Simulation summary

Compound, Case, Method, Remark, Result
MeNH2 adsorbed on α-quartz SiO2(0001) with 9.7 geminal silanols per nm², "non-dissociative adsorption, θ = 0.70 nm⁻²", r2SCAN+rVV10, -, "O-H(surf)···N hydrogen bond length (shortest, H···N) 1.49 Å; largest change in carbon-nitrogen bond length on adsorption 0.007 Å; largest change in carbon-hydrogen bond length on adsorption -0.006 Å; largest change in nitrogen-hydrogen bond length on adsorption 0.006 Å"
"RuCpEt(CO)2 adsorbed on hydroxylated α-Al2O3(0001), with 15.3 bridging OH per nm²", "non-dissociative adsorption, θ = 0.73 nm⁻²", r2SCAN+rVV10, -, smallest H-acceptor separation among surface-donated O-H···O hydrogen bonds 2.28 Å; largest change in ruthenium-carbon bond length on adsorption 0.016 Å
SiMe3Cl adsorbed on β-Si3N4(0001) with 6.0 OH and 6.0 NH per nm², "non-dissociative adsorption, θ = 0.67 nm⁻²", r2SCAN+rVV10, "the surface is metastable, as it has a lower form", "O-H(surf)···Cl hydrogen bond length (shortest, H···Cl) 2.25 Å; largest change in silicon-chlorine bond length on adsorption 0.040 Å"
"NH3/Si(111):OH, with each top-layer Si bonded to a single OH", "non-dissociative adsorption, θ = 0.87 nm⁻²", r2SCAN+rVV10, an idealized termination, "O-H(surf)···N hydrogen bond length (shortest, H···N) 1.61 Å; largest change in nitrogen-hydrogen bond length on adsorption 0.005 Å"